Relaxed structures from a DFT study of these cases:
- an O vacancy with added 2 H near the interface of amorphous Al2O3 on bixbyite In2O3(001)
- an O vacancy near the interface of amorphous Al2O3 on bixbyite In2O3(001)

They can include metastable forms and reference structures, such as a clean host or a free molecule. Learned potentials proposed many of the starting structures, and made any amorphous part.

A periodic cell (Al44In48O137, charge +2), relaxed in r2SCAN:
229
Lattice="10.1571 0 0 0 10.1571 0 0 0 26.5713" pbc="T T T"
O 6.447 3.975 0.136
O 1.987 4.552 0.28
O 3.837 9.397 0.348
In 2.596 7.748 0.991
In 7.854 2.665 1.133
In 0.076 4.921 1.109
In 0.175 9.826 1.099
In 5.294 5.421 1.203
In 7.611 7.713 1.166
In 5.247 0.512 1.278
In 2.678 2.764 1.264
O 9.27 1.224 2.108
O 6.287 9.044 2.128
O 4.177 4.011 2.233
O 1.147 6.421 2.159
O 3.963 6.761 2.3
O 1.668 9.143 2.427
O 8.705 4.11 2.485
O 6.745 6.296 2.496
O 9.046 8.637 2.481
O 3.618 1.295 2.564
O 6.461 1.698 2.631
O 1.321 3.612 2.671
In 2.627 5.215 3.333
In 7.778 0.091 3.352
In 9.936 2.645 3.713
In 0.43 7.726 3.691
In 5.475 7.718 3.673
In 4.875 2.639 3.781
In 2.621 0.117 4.025
In 7.731 5.178 4.068
O 1.3 1.665 4.85
O 9.048 6.764 4.82
O 3.952 8.668 4.769
O 8.697 1.229 4.892
O 6.395 3.63 4.856
O 3.607 4.093 4.92
O 1.682 6.311 4.896
O 6.738 9.144 4.867
O 6.259 6.387 5.235
O 1.204 9.069 5.233
O 4.054 1.29 5.3
O 9.148 3.987 5.275
In 0.101 5.534 6.245
In 2.622 7.725 6.245
In 7.697 7.726 6.232
In 5.177 9.914 6.233
In 0.098 0.447 6.253
In 7.721 2.644 6.263
In 2.633 2.659 6.253
In 5.165 4.851 6.267
O 6.282 1.304 7.229
O 1.204 3.995 7.233
O 4.047 6.386 7.239
O 9.124 9.067 7.207
O 1.658 1.233 7.606
O 6.733 4.067 7.6
O 8.663 6.297 7.587
O 3.593 9.152 7.572
O 9.052 1.674 7.677
O 3.964 3.612 7.704
O 1.278 6.762 7.671
O 6.356 8.686 7.652
In 7.693 0.107 8.444
In 2.619 5.189 8.466
In 5.507 2.647 8.814
In 0.429 2.654 8.792
In 4.814 7.739 8.783
In 9.873 7.715 8.783
In 2.621 0.114 9.122
In 7.7 5.176 9.131
O 9.033 3.584 9.933
O 6.353 6.768 9.912
O 1.263 8.696 9.893
O 6.727 1.219 10.007
O 3.957 1.675 9.971
O 1.632 4.084 10.017
O 3.582 6.323 10.014
O 8.634 9.126 9.979
O 1.191 1.303 10.38
O 6.291 4.005 10.372
O 9.108 6.362 10.38
O 4.029 9.093 10.355
In 2.604 2.644 11.346
In 5.189 5.585 11.339
In 2.613 7.75 11.302
In 0.042 9.924 11.282
In 5.142 0.451 11.362
In 7.685 2.649 11.354
In 0.021 4.797 11.354
In 7.664 7.678 11.362
O 4.056 4.027 12.187
O 1.156 6.361 12.336
O 6.223 9.034 12.312
O 9.12 1.293 12.386
O 1.595 9.108 12.646
O 9.046 8.683 12.673
O 6.333 1.656 12.751
O 1.248 3.58 12.767
O 8.612 4.054 12.751
O 6.681 6.266 12.777
O 3.932 6.891 12.807
O 3.588 1.324 12.873
In 7.674 0.03 13.443
In 2.624 5.227 13.384
In 4.884 2.833 13.827
In 0.314 7.619 13.819
In 9.891 2.658 13.92
In 5.478 7.73 14.021
In 2.528 10.154 14.143
In 7.61 5.101 14.391
O 3.592 4.126 14.816
O 8.804 6.862 14.889
O 6.965 8.925 14.986
O 1.211 1.4 15.12
O 6.574 3.126 15.086
O 4.195 9.385 15.076
O 8.732 1.048 15.184
O 1.939 6.242 15.262
O 9.203 3.985 15.442
O 1.051 8.864 15.425
O 5.9 6.129 15.489
Al 7.353 1.858 16.035
Al 8.077 8.051 15.997
Al 0.032 0.199 16.052
Al 3.025 4.93 16.285
O 1.549 3.883 16.498
Al 4.577 0.093 16.558
Al 1.89 2.141 16.741
Al 0.011 4.737 16.66
Al 1.514 7.263 16.692
O 6.182 0.714 16.843
O 3.561 1.537 16.839
O 9.169 9.153 16.949
Al 5.835 5.435 17.096
O 4.535 4.196 17.201
O 10.058 6.442 17.172
O 0.692 1.063 17.525
O 7.539 5.008 17.5
O 7.327 7.484 17.509
O 2.777 6.179 17.614
O 7.892 2.104 17.69
O 4.484 9.032 17.907
O 1.538 8.527 18.003
Al 4.054 2.93 18.406
Al 8.481 6.339 18.364
Al 8.058 3.618 18.454
O 9.74 4.268 18.466
Al 5.973 8.122 18.468
Al 9.998 8.741 18.478
Al 6.704 0.955 18.623
O 2.236 2.811 18.633
O 5.327 6.385 18.665
Al 2.973 8.992 18.909
Al 0.992 1.096 19.303
O 5.042 1.654 19.302
Al 3.465 6.038 19.322
O 6.855 9.41 19.329
Al 1.063 3.888 19.438
O 9.426 7.416 19.48
O 6.754 3.714 19.584
O 2.605 0.376 19.686
O 4.161 4.281 19.697
O 9.87 9.983 19.691
O 3.333 7.725 20.01
O 7.699 1.396 20.134
O 7.519 6.064 20.148
Al 5.915 5.214 20.226
O 1.805 5.342 20.165
O 0.314 2.464 20.26
Al 8.278 9.936 20.674
Al 4.054 1.006 20.794
Al 6.58 2.548 20.953
Al 8.721 6.965 21.055
O 4.521 6.053 21.205
Al 3.928 4.184 21.524
O 3.241 2.44 21.626
Al 9.365 2.304 21.669
O 7.88 8.406 21.727
O 5.638 1.246 21.782
O 5.676 3.958 21.797
Al 3.963 7.715 21.816
O 3.831 9.592 21.774
Al 1.593 5.946 21.863
O 9.918 6.006 21.99
O 9.162 0.586 22.1
O 7.883 3.1 22.069
O 2.571 4.605 22.622
O 2.354 7.362 22.592
O 0.23 3.375 22.659
O 1.515 0.956 22.944
Al 1.928 2.806 22.889
Al 2.975 10.137 23.181
Al 6.882 3.985 23.279
O 5.189 7.74 23.281
Al 6.903 8.3 23.297
Al 0.036 0.066 23.431
Al 5.712 1.09 23.519
Al 9.852 4.892 23.461
O 0.118 8.532 23.903
O 6.161 5.432 23.974
O 6.908 9.983 24.003
O 4.103 0.898 24.172
O 6.163 2.633 24.229
O 8.363 4.59 24.246
O 0.901 5.805 24.401
O 7.959 7.366 24.352
Al 1.765 7.666 24.435
O 2.504 9.293 24.601
O 1.772 3.099 24.664
Al 4.83 6.34 24.718
O 9.508 1.035 24.807
O 4.176 4.517 25.245
Al 2.39 4.86 25.168
Al 7.44 5.838 25.229
O 3.127 6.703 25.217
Al 7.933 0.333 25.4
Al 9.447 7.768 25.375
Al 0.502 2.23 25.591
Al 5.237 3.161 25.662
Al 3.193 0.403 25.764
O 5.988 6.679 26.173
O 0.906 7.989 26.255
O 8.627 9.122 26.308
O 1.576 1.108 26.542
O 6.918 1.146 26.52
O 4.183 1.938 26.48
O 8.769 6.339 26.495
O 9.608 3.206 26.562

A periodic cell (Al44In48O137), relaxed in r2SCAN:
229
Lattice="10.1571 0 0 0 10.1571 0 0 0 26.5713" pbc="T T T"
O 9.578 3.125 -0.002
O 6.538 3.957 0.15
O 1.949 4.451 0.178
O 3.866 9.367 0.326
In 2.648 7.678 0.915
In 0.099 4.888 1.029
In 7.589 7.68 1.136
In 0.202 9.753 1.066
In 7.876 2.623 1.151
In 2.705 2.753 1.186
In 5.313 5.361 1.209
In 5.257 0.493 1.255
O 9.312 1.174 2.102
O 1.183 6.376 2.117
O 6.302 9.036 2.122
O 4.188 3.973 2.216
O 3.988 6.731 2.303
O 1.714 9.099 2.401
O 3.641 1.292 2.524
O 8.749 4.096 2.476
O 6.759 6.275 2.504
O 9.06 8.595 2.454
O 6.484 1.677 2.631
O 1.367 3.587 2.638
In 7.823 0.074 3.322
In 2.64 5.201 3.297
In 0.479 7.716 3.636
In 5.493 7.714 3.647
In 9.972 2.651 3.671
In 4.907 2.643 3.751
In 2.639 0.129 3.971
In 7.786 5.2 4.04
O 3.99 8.705 4.732
O 1.341 1.694 4.821
O 6.428 3.666 4.812
O 9.092 6.793 4.793
O 6.773 9.166 4.836
O 8.73 1.255 4.861
O 3.648 4.126 4.889
O 1.723 6.336 4.867
O 6.31 6.426 5.221
O 1.228 9.099 5.195
O 4.073 1.322 5.26
O 9.204 4.021 5.253
In 0.144 0.498 6.216
In 2.674 2.71 6.212
In 7.767 2.697 6.216
In 5.205 4.9 6.223
In 0.142 5.586 6.218
In 2.656 7.779 6.202
In 7.742 7.775 6.196
In 5.22 9.966 6.18
O 6.319 1.374 7.15
O 1.265 4.064 7.199
O 4.089 6.453 7.186
O 9.164 9.13 7.164
O 8.721 6.375 7.549
O 3.624 9.229 7.517
O 1.702 1.305 7.566
O 9.111 1.747 7.636
O 6.79 4.143 7.551
O 1.321 6.831 7.639
O 6.402 8.764 7.603
O 4.01 3.685 7.659
In 7.737 0.188 8.38
In 2.676 5.272 8.432
In 4.845 7.833 8.725
In 0.491 2.74 8.753
In 5.569 2.74 8.76
In 9.935 7.814 8.751
In 2.683 0.224 9.085
In 7.739 5.287 9.087
O 6.399 6.875 9.819
O 1.315 8.821 9.839
O 6.793 1.335 9.898
O 4.005 1.804 9.918
O 9.108 3.721 9.858
O 8.71 9.26 9.932
O 1.69 4.188 9.987
O 3.619 6.449 9.96
O 1.258 1.434 10.345
O 6.344 4.113 10.329
O 9.157 6.489 10.334
O 4.095 9.217 10.285
In 7.814 2.751 11.248
In 5.191 0.599 11.307
In 2.674 2.766 11.35
In 0.104 4.942 11.305
In 5.23 5.702 11.275
In 2.671 7.913 11.266
In 7.689 7.856 11.27
In 0.112 10.062 11.273
O 4.048 4.208 12.185
O 6.267 9.2 12.224
O 1.228 6.502 12.286
O 9.207 1.428 12.364
O 6.497 1.786 12.559
O 6.713 6.493 12.624
O 9.062 8.812 12.638
O 1.693 9.309 12.584
O 8.736 4.202 12.697
O 3.951 7.003 12.731
O 3.728 1.532 12.827
O 1.336 3.759 12.785
In 2.704 5.372 13.355
In 7.669 0.19 13.458
In 5.269 3.057 13.725
In 0.334 7.77 13.698
In 9.933 2.823 13.89
In 5.451 7.911 13.918
In 2.588 0.306 14.164
In 7.423 5.198 14.185
O 8.855 6.72 14.946
O 7.019 8.949 14.868
O 4.293 9.463 14.862
O 1.098 1.663 15.05
O 8.736 1.046 15.173
O 3.45 4.733 15.178
O 1.073 9.238 15.179
O 6.105 1.645 15.254
O 1.622 6.736 15.29
O 5.841 6.258 15.359
O 8.711 3.667 15.568
Al 7.63 2.215 15.925
Al 8.005 7.994 15.895
Al 10.15 0.31 15.987
Al 4.881 0.571 15.966
O 3.4 1.497 16.208
Al 4.835 5.139 16.241
Al 2.25 5.442 16.316
O 1.135 4.083 16.385
Al 0.808 7.907 16.432
O 9.37 8.871 16.615
Al 1.866 2.297 16.672
Al 9.708 4.787 16.963
O 5.245 3.735 17.153
O 7.065 7.677 17.376
O 5.635 10.128 17.447
O 0.65 1.124 17.472
O 3.563 5.864 17.472
O 0.221 6.467 17.488
O 7.985 5.003 17.558
O 7.58 2.038 17.674
O 1.481 8.605 17.909
Al 5.843 8.583 18.3
O 2.48 2.941 18.35
Al 4.281 3.13 18.454
Al 7.582 6.413 18.452
Al 8.091 3.499 18.553
O 9.85 3.855 18.579
Al 6.604 0.894 18.721
O 4.223 8.042 18.859
Al 0.135 7.74 18.957
Al 4.229 6.198 19.149
Al 0.769 0.592 19.183
Al 2.635 8.668 19.211
O 6.054 6.284 19.266
O 5.054 1.747 19.406
Al 1.181 3.482 19.504
O 6.814 9.397 19.508
O 8.816 6.9 19.638
O 9.759 9.421 19.613
O 2.521 0.211 19.657
O 4.339 4.419 19.684
O 6.959 3.76 19.803
O 7.753 1.346 20.142
O 1.577 7.452 20.079
O 0.388 2.014 20.209
O 1.895 4.727 20.563
Al 6.015 5.062 20.614
Al 3.937 0.946 20.735
Al 8.237 9.749 20.653
Al 6.495 2.433 20.994
O 4.184 6.341 21.031
Al 3.61 4.16 21.435
Al 1.538 6.275 21.429
Al 8.489 6.728 21.4
O 3.064 2.369 21.452
Al 9.299 2.151 21.574
O 3.71 9.399 21.729
O 5.519 1.113 21.772
O 5.426 3.846 21.833
O 7.245 5.602 21.769
O 7.796 8.329 21.811
O 9.168 0.42 22.042
O 10.01 6.059 22.011
O 7.786 2.853 22.159
Al 3.996 7.652 22.192
O 0.212 3.304 22.5
O 2.356 7.238 22.72
O 1.485 0.865 22.941
Al 1.889 2.727 22.883
O 2.797 4.384 23.031
Al 6.925 4.114 23.141
Al 2.924 10.059 23.17
Al 9.975 4.851 23.388
Al 6.899 8.246 23.38
Al 0.006 10.132 23.412
Al 5.697 1.105 23.515
O 5.202 7.641 23.48
O 0.107 8.457 23.924
O 6.856 9.947 24.028
O 4.066 0.842 24.114
O 6.158 2.64 24.198
O 8.441 4.598 24.162
O 6.119 5.297 24.187
O 7.945 7.298 24.409
O 0.891 5.762 24.5
Al 1.745 7.557 24.473
O 2.509 9.208 24.602
O 1.645 2.962 24.654
O 9.477 0.948 24.789
Al 4.842 6.264 24.913
Al 2.407 4.706 25.013
Al 7.499 5.719 25.262
O 3.145 6.709 25.338
Al 7.908 0.282 25.399
Al 9.444 7.7 25.387
O 4.191 4.523 25.526
Al 0.444 2.127 25.606
Al 5.317 3.167 25.649
Al 3.2 0.355 25.734
O 6.045 6.686 26.279
O 0.878 7.979 26.294
O 8.601 9.066 26.302
O 4.221 1.899 26.429
O 1.576 1.032 26.535
O 6.93 1.113 26.536
O 8.799 6.27 26.522

A periodic cell (Al44In48O137, charge -2), relaxed in r2SCAN:
229
Lattice="10.1571 0 0 0 10.1571 0 0 0 26.5713" pbc="T T T"
O 6.579 4.031 0.081
O 1.947 4.49 0.15
O 3.879 9.402 0.294
In 2.65 7.715 0.916
In 0.107 4.925 1.032
In 7.884 2.669 1.134
In 7.608 7.709 1.138
In 0.212 9.793 1.067
In 5.268 0.523 1.243
In 2.723 2.794 1.176
In 5.328 5.395 1.195
O 9.315 1.214 2.073
O 1.198 6.41 2.103
O 6.313 9.066 2.106
O 4.216 3.994 2.195
O 4.001 6.757 2.277
O 9.079 8.624 2.44
O 1.73 9.126 2.379
O 3.655 1.318 2.503
O 8.764 4.123 2.457
O 6.778 6.293 2.486
O 6.503 1.711 2.599
O 1.381 3.621 2.616
In 7.832 0.099 3.319
In 2.665 5.226 3.299
In 0.49 7.734 3.639
In 5.51 7.728 3.647
In 4.926 2.658 3.747
In 9.997 2.666 3.664
In 2.667 0.14 3.965
In 7.801 5.209 4.037
O 4.005 8.712 4.728
O 1.365 1.701 4.809
O 6.455 3.665 4.81
O 9.111 6.795 4.783
O 6.793 9.171 4.83
O 8.757 1.257 4.851
O 3.668 4.131 4.882
O 1.739 6.341 4.862
O 4.103 1.326 5.25
O 9.228 4.019 5.237
O 6.328 6.427 5.212
O 1.253 9.101 5.184
In 0.17 0.491 6.21
In 2.7 2.703 6.212
In 7.795 2.69 6.215
In 5.23 4.898 6.224
In 0.169 5.574 6.216
In 2.681 7.775 6.201
In 7.767 7.769 6.193
In 5.242 9.965 6.184
O 6.349 1.362 7.16
O 1.285 4.048 7.212
O 4.113 6.441 7.193
O 9.203 9.114 7.173
O 8.751 6.359 7.546
O 3.656 9.214 7.531
O 1.734 1.282 7.574
O 9.136 1.734 7.637
O 6.814 4.127 7.556
O 1.358 6.819 7.647
O 6.432 8.751 7.608
O 4.035 3.668 7.666
In 7.778 0.162 8.377
In 2.699 5.25 8.437
In 4.879 7.805 8.725
In 0.528 2.703 8.758
In 5.593 2.712 8.755
In 9.973 7.791 8.751
In 2.708 0.187 9.093
In 7.779 5.256 9.079
O 6.434 6.839 9.82
O 6.829 1.293 9.905
O 4.046 1.762 9.939
O 9.153 3.687 9.873
O 1.35 8.777 9.895
O 1.735 4.145 10.015
O 3.648 6.409 9.979
O 8.749 9.235 9.956
O 6.391 4.062 10.344
O 9.199 6.449 10.334
O 4.116 9.167 10.315
O 1.291 1.383 10.38
In 7.87 2.693 11.229
In 5.26 5.65 11.248
In 5.248 0.535 11.279
In 0.152 4.909 11.306
In 7.749 7.808 11.261
In 2.693 7.859 11.297
In 0.159 9.994 11.31
In 2.712 2.711 11.36
O 4.095 4.153 12.2
O 6.318 9.147 12.232
O 1.242 6.462 12.32
O 9.255 1.374 12.398
O 6.563 1.726 12.559
O 6.768 6.425 12.593
O 8.792 4.139 12.713
O 3.999 6.95 12.749
O 9.126 8.736 12.682
O 1.709 9.225 12.709
O 1.385 3.687 12.829
O 3.777 1.446 12.861
In 2.733 5.33 13.359
In 7.744 0.123 13.451
In 5.274 2.904 13.683
In 0.381 7.691 13.832
In 10.013 2.721 13.918
In 5.509 7.867 13.896
In 7.596 5.217 14.126
In 2.633 0.208 14.21
O 7.055 8.917 14.862
O 4.311 9.367 14.939
O 8.882 6.742 14.964
O 1.146 1.47 15.097
O 3.561 4.518 15.144
O 8.828 0.922 15.221
O 5.937 6.186 15.249
O 1.796 6.462 15.183
O 6.164 1.546 15.275
O 8.723 3.592 15.511
O 1.119 8.951 15.47
Al 5.213 4.698 15.728
Al 7.709 2.101 15.912
Al 8.024 8.002 15.937
Al 4.923 0.505 16.004
Al 0.037 0.134 16.127
O 3.446 1.445 16.274
O 1.117 3.964 16.337
Al 2.398 5.158 16.263
Al 1.52 7.514 16.645
Al 1.877 2.197 16.699
Al 9.715 4.819 16.924
O 9.141 8.999 16.937
O 5.156 3.852 17.199
O 0.106 6.541 17.317
O 6.987 7.63 17.311
O 0.661 1.097 17.539
O 7.95 4.971 17.461
O 5.672 10.095 17.477
O 2.908 6.22 17.558
O 7.559 2.057 17.66
O 1.373 8.609 18.055
O 2.45 2.976 18.343
Al 7.405 6.324 18.372
Al 9.774 8.112 18.411
Al 5.847 8.521 18.361
Al 4.241 3.214 18.491
Al 8.055 3.521 18.534
O 9.823 3.916 18.56
Al 6.579 0.904 18.711
O 4.178 8.195 18.818
Al 3.821 6.378 19.226
O 5.882 6.431 19.186
Al 0.739 0.658 19.269
Al 2.603 8.742 19.289
O 5.022 1.814 19.395
Al 1.15 3.548 19.492
O 8.683 7.013 19.457
O 6.815 9.43 19.53
O 2.464 0.28 19.731
O 6.869 3.906 19.719
O 4.188 4.554 19.652
O 9.699 9.515 19.651
O 7.706 1.44 20.106
O 2.219 7.239 20.096
O 0.352 2.105 20.231
O 1.839 4.708 20.633
Al 5.874 5.258 20.585
Al 8.185 9.85 20.685
Al 3.946 1 20.756
Al 6.464 2.557 20.935
O 4.367 6.32 21.172
Al 8.466 6.82 21.249
Al 1.554 6.303 21.431
O 3.074 2.415 21.476
Al 3.6 4.21 21.452
Al 9.293 2.252 21.605
O 5.54 1.189 21.745
O 7.227 5.702 21.672
O 3.727 9.455 21.731
O 5.41 3.91 21.769
O 7.804 8.399 21.799
O 9.986 6.158 21.912
O 9.131 0.524 22.053
O 7.777 2.986 22.079
Al 3.993 7.693 22.201
O 0.203 3.377 22.534
O 2.343 7.295 22.725
O 1.473 0.908 22.907
Al 1.886 2.783 22.887
O 2.801 4.438 23.044
Al 6.9 4.221 23.072
Al 2.92 10.11 23.162
Al 9.935 4.957 23.338
Al 10.15 0.035 23.403
Al 6.9 8.294 23.37
Al 5.706 1.164 23.491
O 5.189 7.746 23.507
O 0.091 8.518 23.903
O 6.874 10.011 23.999
O 4.075 0.888 24.091
O 6.151 2.718 24.142
O 8.409 4.68 24.103
O 6.098 5.387 24.125
O 0.875 5.811 24.448
O 7.934 7.351 24.404
Al 1.732 7.614 24.475
O 2.497 9.268 24.591
O 1.683 2.979 24.652
O 9.484 1.007 24.778
Al 4.835 6.328 24.902
Al 2.415 4.757 24.995
Al 7.472 5.76 25.254
O 3.131 6.739 25.305
Al 7.915 0.332 25.387
Al 9.432 7.746 25.373
O 4.206 4.57 25.513
Al 0.462 2.174 25.605
Al 5.333 3.212 25.623
Al 3.211 0.407 25.724
O 6.039 6.728 26.257
O 0.881 8 26.255
O 8.605 9.118 26.288
O 4.236 1.945 26.403
O 1.588 1.073 26.524
O 6.92 1.183 26.49
O 9.579 3.18 26.535
O 8.797 6.31 26.495

A periodic cell (Al44H2In48O137, charge +2), relaxed in r2SCAN:
231
Lattice="10.1571 0 0 0 10.1571 0 0 0 26.5713" pbc="T T T"
O 6.583 3.981 0.106
O 1.96 4.446 0.183
O 3.872 9.355 0.313
In 2.652 7.674 0.914
In 0.105 4.883 1.024
In 7.883 2.625 1.141
In 7.589 7.668 1.131
In 0.202 9.742 1.063
In 5.261 0.484 1.243
In 2.714 2.742 1.178
In 5.308 5.349 1.187
O 9.313 1.169 2.097
O 1.186 6.369 2.111
O 6.307 9.032 2.116
O 4.2 3.961 2.208
O 3.989 6.721 2.296
O 9.059 8.588 2.447
O 1.716 9.09 2.395
O 3.649 1.283 2.517
O 8.754 4.09 2.474
O 6.752 6.263 2.496
O 6.49 1.678 2.618
O 1.377 3.576 2.636
In 7.823 0.071 3.305
In 2.643 5.194 3.279
In 0.478 7.708 3.619
In 5.489 7.706 3.627
In 4.913 2.637 3.736
In 9.973 2.645 3.656
In 2.638 0.125 3.953
In 7.782 5.193 4.025
O 3.995 8.706 4.724
O 1.339 1.686 4.814
O 6.424 3.659 4.823
O 9.09 6.788 4.783
O 6.773 9.169 4.83
O 8.723 1.249 4.862
O 3.649 4.126 4.885
O 1.725 6.327 4.856
O 6.309 6.423 5.219
O 1.227 9.093 5.186
O 4.079 1.326 5.257
O 9.197 4.012 5.251
In 0.141 0.491 6.191
In 2.673 2.71 6.186
In 7.762 2.689 6.201
In 5.201 4.898 6.205
In 0.142 5.58 6.184
In 2.656 7.777 6.167
In 7.74 7.774 6.17
In 5.226 9.971 6.152
O 6.307 1.377 7.19
O 1.259 4.064 7.188
O 4.088 6.453 7.175
O 9.156 9.134 7.154
O 8.721 6.366 7.538
O 3.627 9.234 7.501
O 1.694 1.314 7.556
O 9.094 1.746 7.642
O 6.782 4.131 7.572
O 1.327 6.828 7.621
O 6.409 8.775 7.595
O 4.004 3.687 7.667
In 7.725 0.199 8.366
In 2.669 5.275 8.392
In 0.472 2.75 8.714
In 4.842 7.846 8.672
In 9.935 7.806 8.693
In 5.57 2.749 8.761
In 2.704 0.241 9.041
In 7.751 5.262 9.066
O 6.395 6.865 9.77
O 1.313 8.832 9.788
O 4.018 1.818 9.931
O 9.095 3.695 9.892
O 3.614 6.47 9.938
O 8.698 9.263 9.905
O 6.799 1.343 9.98
O 1.666 4.214 9.97
O 1.263 1.45 10.317
O 9.15 6.481 10.313
O 4.104 9.238 10.284
O 6.343 4.103 10.397
In 5.221 5.756 11.206
In 7.683 7.842 11.188
In 2.662 7.92 11.198
In 0.118 10.064 11.169
In 5.2 0.618 11.31
In 7.806 2.741 11.301
In 2.642 2.797 11.283
In 0.086 4.937 11.281
O 3.961 4.317 12.092
O 1.208 6.516 12.24
O 6.294 9.214 12.204
O 9.262 1.419 12.366
O 9.097 8.763 12.547
O 1.671 9.31 12.517
O 6.685 6.527 12.59
O 8.738 4.183 12.74
O 3.733 1.621 12.804
O 6.516 1.746 12.779
O 1.338 3.773 12.797
O 3.914 7.091 12.768
In 2.657 5.443 13.342
In 7.834 0.092 13.367
In 5.181 3.314 13.535
In 0.332 7.763 13.664
In 10.008 2.81 13.918
In 5.452 8.002 13.873
In 2.561 0.288 14.005
In 7.46 5.272 14.126
H 6.199 1.469 14.399
O 8.822 6.785 14.891
O 7.013 9.023 14.859
O 4.243 9.661 14.922
O 8.845 1.062 15.14
O 1.285 1.639 15.125
O 1.093 9.201 15.142
O 3.429 4.717 15.155
O 5.832 6.338 15.301
O 1.579 6.682 15.255
O 6.144 1.651 15.373
O 8.749 3.673 15.574
Al 7.985 8.032 15.891
Al 0.07 0.275 16.003
Al 7.781 2.203 15.959
Al 4.811 0.617 16.15
Al 4.762 5.301 16.161
Al 2.188 5.404 16.302
O 1.105 4.039 16.41
Al 0.771 7.861 16.411
O 9.374 8.885 16.586
O 3.645 1.828 16.747
Al 1.855 2.321 16.802
Al 9.674 4.72 17.026
O 5.328 3.897 17.149
O 3.525 5.865 17.416
O 7.104 7.629 17.374
O 0.648 1.103 17.505
O 0.143 6.427 17.453
O 5.658 10.029 17.476
H 6.17 4.15 17.572
O 7.929 4.86 17.622
O 7.545 2.016 17.669
O 1.47 8.534 17.883
Al 4.153 2.967 18.361
Al 5.862 8.473 18.37
O 2.355 2.991 18.458
Al 7.61 6.347 18.453
Al 8.159 3.339 18.723
O 9.855 3.848 18.658
Al 6.58 0.828 18.751
O 4.192 7.993 18.861
Al 0.115 7.73 18.968
Al 4.185 6.141 19.133
Al 0.75 0.598 19.242
O 6.028 6.275 19.19
Al 2.612 8.646 19.208
O 5.025 1.694 19.366
O 6.816 9.354 19.547
O 2.495 0.193 19.639
O 4.298 4.356 19.587
O 8.814 6.868 19.643
O 9.748 9.412 19.617
Al 1.151 3.495 19.652
O 6.886 3.756 19.772
O 7.737 1.367 20.085
O 1.555 7.438 20.079
O 0.338 2.005 20.265
O 1.903 4.759 20.632
Al 5.961 5.08 20.612
Al 3.931 0.919 20.742
Al 8.234 9.743 20.683
Al 6.474 2.442 20.996
O 4.266 6.271 21.022
O 3.041 2.351 21.421
Al 3.605 4.135 21.434
Al 8.471 6.717 21.419
Al 1.495 6.297 21.463
Al 9.331 2.147 21.688
O 7.221 5.59 21.736
O 3.709 9.367 21.698
O 5.523 1.1 21.752
O 5.408 3.824 21.802
O 7.8 8.32 21.822
O 9.983 6.045 22.027
O 9.146 0.412 22.064
O 7.793 2.869 22.125
Al 4.025 7.612 22.174
O 0.25 3.303 22.541
O 2.383 7.217 22.706
O 1.483 0.835 22.918
Al 1.933 2.698 22.927
Al 6.918 4.111 23.138
O 2.859 4.324 23.065
Al 2.92 10.015 23.157
Al 9.973 4.844 23.419
Al 6.904 8.236 23.4
Al 0.013 10.101 23.426
Al 5.689 1.087 23.509
O 5.208 7.639 23.472
O 0.111 8.423 23.911
O 6.857 9.941 24.025
O 4.051 0.829 24.083
O 6.152 2.634 24.168
O 8.43 4.577 24.157
O 6.112 5.294 24.169
O 7.947 7.269 24.407
O 0.919 5.736 24.489
Al 1.75 7.536 24.488
O 2.503 9.19 24.598
O 1.677 2.923 24.684
O 9.485 0.937 24.782
Al 4.849 6.26 24.916
Al 2.437 4.685 25.025
Al 7.487 5.683 25.285
O 3.155 6.692 25.329
Al 7.91 0.279 25.398
Al 9.439 7.683 25.388
Al 0.453 2.107 25.621
Al 5.34 3.153 25.644
O 4.218 4.519 25.565
Al 3.199 0.344 25.727
O 6.051 6.684 26.272
O 0.882 7.955 26.28
O 8.603 9.059 26.294
O 4.23 1.886 26.411
O 1.578 1.007 26.543
O 6.927 1.127 26.517
O 8.803 6.255 26.521
O 9.587 3.12 26.564
